(101)-oriented Ti$_5$AlPb$_2$ surface in I4/mcm, 9.3 Å thick film
functional: WC
remark: doubtful: it includes the strain energy of another functional's geometry
surface energy: 1.73 J/m2

(0001)-oriented Rh$_2$In$_3$ surface in P-3m1, 21.9 Å thick film
functional: LDA
remark: doubtful: it includes the strain energy of another functional's geometry
surface energy: 1.12 J/m2

(11-20)-oriented Sr$_6$Pt$_2$Au surface in P-31m, 14.8 Å thick film
functional: PET-OMat-S (machine-learned potential)
surface energy: 0.46 J/m2

(100)-oriented Mg$_2$Zn$_2$Al surface in P4/mbm, 13.2 Å thick film
functional: r²SCAN
surface energy: 1.05 J/m2

(100)-oriented LaIrRhSnP surface in P4/nmm, 4.1 Å thick film
functional: HSE12
remark: doubtful: it includes the strain energy of another functional's geometry
surface energy: 1.18 J/m2

Pd7Cu4Ga in P-3m1, (10-10) surface, 7.3 Å film
functional: r2SCAN+rVV10
surface energy: 1.93 J/m2

(11-20)-oriented BaSrPdAl surface in R3m, 4.4 Å thick film
functional: r²SCAN
surface energy: 0.54 J/m2

(100)-oriented SrZn$_2$InGa surface in I4mm, 8.8 Å thick film
functional: HSE06
remark: doubtful: it includes the strain energy of another functional's geometry
surface energy: 0.84 J/m2

(100)-oriented Pt$_2$Al surface in Pnma, 10.8 Å thick film
functional: MEAM (force field)
surface energy: 1.93 J/m2

(110)-oriented BaCaZnIn surface in F-43m, 13.9 Å thick film
functional: PBEsol+D3
remark: doubtful: it includes the strain energy of another functional's geometry
surface energy: 0.74 J/m2

(010)-oriented CsK$_2$Cl$_3$ surface in Immm, 13.1 Å thick film
functional: PET-MAD-S 1.6 (machine-learned potential)
surface energy: 0.11 J/m2

(100)-oriented Mg$_3$MoN$_4$ surface in C2/m, 9.0 Å thick film
functional: HISS
remark: doubtful: it includes the strain energy of another functional's geometry
surface energy: 0.69 J/m2

(110)-oriented Cu$_3$BiS$_4$ surface in Pmn2$_1$, 9.9 Å thick film
functional: BEEF-vdW
remark: doubtful: it includes the strain energy of another functional's geometry
surface energy: 0.26 J/m2

(010)-oriented CaTi$_2$N$_3$ surface in Immm, 8.3 Å thick film
functional: PET-OMat-S (machine-learned potential)
surface energy: 1.10 J/m2

(11-20)-oriented MoPd$_3$ surface in R-3m, 11.0 Å thick film
functional: HSE06
remark: doubtful: it includes the strain energy of another functional's geometry
surface energy: 1.71 J/m2

(100)-oriented Li$_2$SrAsH surface in Cmcm, 8.4 Å thick film
functional: PBEsol
surface energy: 0.72 J/m2